DFT results

[DFT (LDA)] Ca2HgBr6 (space group C2/m), sheet, 2 layers: electron band mass = 0.48 mₑ
[DFT (LDA)] ZrIBr2 (space group Cmcm), substitutional Se impurity at the Br site, 1 in 16: average DOS within approximately ±0.4 eV of the Fermi level = 0.463 states/eV per atom